Calculated properties

At the r²SCAN level, the (010) surface of Cs3LuHf2Ge3TeO16 (space group Cm) (remark: perhaps lowered by a distortion) shows a surface energy of 1.03 J/m2.
According to r²SCAN, the ganomalite-type Ca2Pb3Si3O11(10-10) surface has a surface energy of 0.76 J/m2.